First-principles data

With PBEsol, we obtain for cubic ScRuSb [#216] an ω_log of 13.1 meV, a λ_L (clean limit) of 61 nm, a superconducting coherence length in the clean limit of 21 nm, a spread of SC gap Δ(k) over the FS of 17 % and a λ × mean-squared phonon energy of 253 meV². Calculations on rock-salt YSe [#225] with PBEsol yield an ω_log of 11.2 meV, a λ_L (clean limit) of 40 nm, a superconducting coherence length in the clean limit of 171 nm, a spread of SC gap Δ(k) over the FS of 69 % and a λ × mean-squared phonon energy of 133 meV². Calculations on alpha-Pt₂Si with PBEsol yield an ω_log of 11.7 meV and a λ × mean-squared phonon energy of 109 meV². With PBEsol, we obtain for rhombohedral Li₃Ga₄ [#160] an ω_log of 17.5 meV, a λ_L (clean limit) of 41 nm, a superconducting coherence length in the clean limit of 4040 nm and a λ × mean-squared phonon energy of 199 meV². Calculations on tetragonal La₂Th [#139] with PBEsol yield an ω_log of 8.1 meV, a λ_L (clean limit) of 52 nm, a superconducting coherence length in the clean limit of 160 nm, a spread of SC gap Δ(k) over the FS of 25 % and a λ × mean-squared phonon energy of 56 meV². Calculations on CoPdBe2 [P4/mmm] with PBEsol yield an ω_log of 28.2 meV and a λ × mean-squared phonon energy of 191 meV². Calculations on cubic Li₂AuIn [#216] with PBEsol yield an ω_log of 9.7 meV, a λ_L (clean limit) of 32 nm, a superconducting coherence length in the clean limit of 3426 nm and a λ × mean-squared phonon energy of 166 meV². With PBEsol, we obtain for trigonal Li₂AgB [#164] an ω_log of 23.8 meV and a λ × mean-squared phonon energy of 711 meV². Calculations on hexagonal BaCu₂ [#191] with PBEsol yield an ω_log of 10.3 meV and a λ × mean-squared phonon energy of 32 meV². Calculations on tetragonal CoCuBe₂ [#123] with r²SCAN yield an ω_log of 33.4 meV and an electron–phonon coupling constant times mean square phonon energy in r2SCAN of 320 meV². Calculations on orthorhombic Sr₂GaGe [#38] with PBEsol yield an ω_log of 10.7 meV and a λ × mean-squared phonon energy of 41 meV². Calculations on tetragonal Lu₂RhIr [#123] with PBEsol yield an ω_log of 10.5 meV and a λ × mean-squared phonon energy of 15 meV². Calculations on Li2ZnGe [P63/mmc] with PBEsol yield an ω_log of 17.1 meV and a λ × mean-squared phonon energy of 124 meV². Calculations on tetragonal ReO₂I₂ [#139] with PBEsol yield an ω_log of 10.0 meV, a λ_L (clean limit) of 65 nm, a superconducting coherence length in the clean limit of 74 nm, a spread of SC gap Δ(k) over the FS of 80 % and a λ × mean-squared phonon energy of 595 meV². With PBEsol, we obtain for Ti2NH2 [P-3m1] an ω_log of 41.5 meV, a λ_L (clean limit) of 40 nm, a superconducting coherence length in the clean limit of 866 nm and a λ × mean-squared phonon energy of 1507 meV². Calculations on MoSi2-type Ti₂Pd [#139] with PBEsol yield an ω_log of 16.1 meV and a λ × mean-squared phonon energy of 122 meV². With PBEsol, we obtain for Zr2NbIn [P4/mmm] an ω_log of 12.2 meV, a λ_L (clean limit) of 60 nm, a superconducting coherence length in the clean limit of 72 nm, a spread of SC gap Δ(k) over the FS of 41 % and a λ × mean-squared phonon energy of 160 meV². With PBEsol, we obtain for orthorhombic SrSn₅ [#71] an ω_log of 7.1 meV, a λ_L (clean limit) of 43 nm, a superconducting coherence length in the clean limit of 308 nm, a spread of SC gap Δ(k) over the FS of 34 % and a λ × mean-squared phonon energy of 65 meV². Calculations on hexagonal LiAuSn [#194] with PBEsol yield an ω_log of 6.2 meV, a λ_L (clean limit) of 39 nm, a superconducting coherence length in the clean limit of 842 nm, a spread of SC gap Δ(k) over the FS of 75 % and a λ × mean-squared phonon energy of 82 meV². Calculations on tetragonal ScRhPdPb [#119] with PBEsol yield an ω_log of 11.0 meV and a λ × mean-squared phonon energy of 70 meV². Calculations on cubic TaV₂Os [#216] with PBEsol yield an ω_log of 23.4 meV and a λ × mean-squared phonon energy of 142 meV². With r²SCAN, we obtain for Y2ON [I41/amd] an ω_log of 34.0 meV, a clean-limit London penetration depth (r2SCAN) of 40 nm, a coherence length ξ of the defect-free superconductor calculated with the r2SCAN functional of 958 nm and an electron–phonon coupling constant times mean square phonon energy in r2SCAN of 629 meV². Calculations on Li2PdAl [F-43m] with PBEsol yield an ω_log of 18.3 meV, a λ_L (clean limit) of 31 nm, a superconducting coherence length in the clean limit of 7687 nm and a λ × mean-squared phonon energy of 264 meV². With PBEsol, we obtain for ε-ZrH₂ [#139] an ω_log of 20.1 meV and a λ × mean-squared phonon energy of 680 meV².